Calculations on CaCe2NdAl3SiO12 in C2/c with r²SCAN+U (remark: 4f moments left out; the magnetic order is undecided) yield a net magnetization of 0.10 μB/atom. Calculations on trigonal Ti₁₅S₂₈ in P3̄, trigonal with r²SCAN+rVV10 yield a net magnetization of 0.00 μB/atom. With r²SCAN+rVV10, we obtain for Mg5Cd3Hf4O16 in Pm a net magnetization of 0.00 μB/atom. With DFT-r2SCAN, we obtain for monoclinic Pd₇PtIn₂Al₂ in Pm, monoclinic a net magnetization of 0.00 μB/atom.